Computed values

formula	space group	theory	result
TlIn2AcI6	R3	r²SCAN+rVV10	volume 47.5 Å³ per atom
Zr4RhBi2	I4/mcm	r2SCAN	mean Bader basin volume (Zr) 17.5 Å³; mean Bader basin volume (Rh) 22.5 Å³; mean Bader basin volume (Bi) 37.6 Å³
Sr6N3H2Br	P-3m1	r2SCAN	electrons per atom (filled shells, N 2p) 4.9; band centre from the valence band top (filled shells, N 2p) -0.31 eV; electrons per atom (filled shells, H 1s) 1.6; band centre from the valence band top (filled shells, H 1s) -3.01 eV; electrons per atom (filled shells, Br 4p) 5.7; band centre from the valence band top (filled shells, Br 4p) -4.11 eV
Ti2NbAs2	P4/mbm	r2SCAN	mean interband ε2 from 800 to 2500 nm 41